Simulation summary

Within r²SCAN+rVV10, PtGe2Si3As2 (P-1) is found to have a total magnetic moment per atom of 0.00 μB per atom.